Crystal  Space group  Theory  Remark  Result
KZnAs  P63/mmc  r2SCAN+SOC  The undoped crystal's own electrons and holes change the coefficient by 10 μV/K or more up to 10¹⁸ per cm³ at 900 K, and the second set's often at heavier doping and lower temperature too. Those values hang on the gap, and on giving electrons and holes the same relaxation time. r2SCAN usually makes a gap too narrow. HSE06 gives these bands a gap of 1.15 eV  undoped Seebeck coefficient with scattering by density of states (600 K) -689 μV/K; undoped Seebeck coefficient with scattering by density of states (900 K) -469 μV/K
ZrSiTe  P4/nmm  HSE06+SOC  -  undoped Seebeck coefficient with scattering by density of states (300 K) 3 μV/K; undoped Seebeck coefficient with scattering by density of states (600 K) 8 μV/K; undoped Seebeck coefficient with scattering by density of states (900 K) 12 μV/K
V3Zn2N  P4132  r2SCAN+SOC  The undoped crystal's own electrons and holes change the coefficient by 10 μV/K or more up to 10²¹ per cm³ at 300 K, up to 10²¹ at 600 K and up to 10²¹ at 900 K, and the second set's often at heavier doping and lower temperature too. Those values, of which some even have their sign reversed, hang on the overlap, and on giving electrons and holes the same relaxation time. r2SCAN can close a real gap. HSE06 gives these bands no gap  undoped Seebeck coefficient with scattering by density of states (300 K) 19 μV/K; undoped Seebeck coefficient with scattering by density of states (600 K) 19 μV/K; undoped Seebeck coefficient with scattering by density of states (900 K) 19 μV/K
IrPTe  Pbca  r2SCAN+SOC  The undoped crystal's own electrons and holes change the coefficient by 10 μV/K or more up to 10¹⁸ per cm³ at 900 K, and the second set's often at heavier doping and lower temperature too. Those values hang on the gap, and on giving electrons and holes the same relaxation time. r2SCAN usually makes a gap too narrow. HSE06 gives these bands a gap of 1.54 eV  undoped Seebeck coefficient with scattering by density of states (600 K) -452 μV/K; undoped Seebeck coefficient with scattering by density of states (900 K) -301 μV/K
Mg3Ta6O11  P-3m1  HSE06+SOC  -  undoped Seebeck coefficient with scattering by density of states (600 K) 194 μV/K; undoped Seebeck coefficient with scattering by density of states (900 K) -19 μV/K
SrPt4As6  C2/c  HSE06+SOC  -  undoped Seebeck coefficient with scattering by density of states (300 K) -394 μV/K; undoped Seebeck coefficient with scattering by density of states (600 K) -296 μV/K; undoped Seebeck coefficient with scattering by density of states (900 K) -244 μV/K
Ga2SiTe  I-42d  r2SCAN+SOC  The undoped crystal's own electrons and holes change the coefficient by 10 μV/K or more up to 10¹⁸ per cm³ at 900 K, and the second set's often at heavier doping and lower temperature too. Those values hang on the gap, and on giving electrons and holes the same relaxation time. r2SCAN usually makes a gap too narrow. HSE06 gives these bands a gap of 1.28 eV  undoped Seebeck coefficient with scattering by density of states (600 K) 510 μV/K; undoped Seebeck coefficient with scattering by density of states (900 K) 300 μV/K
Ag2SiP2  I-42d  r2SCAN+SOC  The undoped crystal's own electrons and holes change the coefficient by 10 μV/K or more up to 10¹⁸ per cm³ at 600 K and up to 10¹⁹ at 900 K, and the second set's often at heavier doping and lower temperature too. Those values, of which some even have their sign reversed, hang on the gap, and on giving electrons and holes the same relaxation time. r2SCAN usually makes a gap too narrow. HSE06 gives these bands a gap of 0.62 eV  undoped Seebeck coefficient with scattering by density of states (300 K) -27 μV/K; undoped Seebeck coefficient with scattering by density of states (600 K) -84 μV/K; undoped Seebeck coefficient with scattering by density of states (900 K) -114 μV/K
TiP2S6  Fdd2  r2SCAN+SOC  -  undoped Seebeck coefficient with scattering by density of states (900 K) 759 μV/K
Hf2ZrNiPd3As4  Pm  r2SCAN+SOC  The undoped crystal's own electrons and holes change the coefficient by 10 μV/K or more up to 10²⁰ per cm³ at 300 K, up to 10²¹ at 600 K and up to 10²¹ at 900 K, and the second set's often at heavier doping and lower temperature too. Those values, of which some even have their sign reversed, hang on the overlap, and on giving electrons and holes the same relaxation time. r2SCAN can close a real gap. HSE06 gives these bands no gap  undoped Seebeck coefficient with scattering by density of states (300 K) 5 μV/K; undoped Seebeck coefficient with scattering by density of states (600 K) 4 μV/K; undoped Seebeck coefficient with scattering by density of states (900 K) 7 μV/K
Ag2MgSnSe4  I-42m  HSE06+SOC  -  undoped Seebeck coefficient with scattering by density of states (600 K) -817 μV/K; undoped Seebeck coefficient with scattering by density of states (900 K) -541 μV/K
Sr5Bi3F  I4/mcm  HSE06+SOC  -  undoped Seebeck coefficient with scattering by density of states (300 K) -61 μV/K; undoped Seebeck coefficient with scattering by density of states (600 K) -37 μV/K; undoped Seebeck coefficient with scattering by density of states (900 K) -24 μV/K
SbTeSe  C2/m  HSE06+SOC  -  undoped Seebeck coefficient with scattering by density of states (300 K) -191 μV/K; undoped Seebeck coefficient with scattering by density of states (600 K) -169 μV/K; undoped Seebeck coefficient with scattering by density of states (900 K) -138 μV/K
AgAuF6  R-3  r2SCAN+SOC  The undoped crystal's own electrons and holes change the coefficient by 10 μV/K or more up to 10¹⁸ per cm³ at 600 K and up to 10¹⁹ at 900 K, and the second set's often at heavier doping and lower temperature too. Those values hang on the gap, and on giving electrons and holes the same relaxation time. r2SCAN usually makes a gap too narrow. HSE06 gives these bands a gap of 1.39 eV  undoped Seebeck coefficient with scattering by density of states (600 K) -75 μV/K; undoped Seebeck coefficient with scattering by density of states (900 K) -73 μV/K
L21 Ru2VGa  -  HSE06+SOC  -  undoped Seebeck coefficient with scattering by density of states (300 K) 54 μV/K; undoped Seebeck coefficient with scattering by density of states (600 K) 37 μV/K; undoped Seebeck coefficient with scattering by density of states (900 K) 41 μV/K
Sr2Ca2As2O  I4/mmm  HSE06+SOC  -  undoped Seebeck coefficient with scattering by density of states (900 K) -852 μV/K